Calculated properties

tetragonal Ba5Pb3O8 (I4mm) by HSE06+D3 => volume 19.7 Å³/atom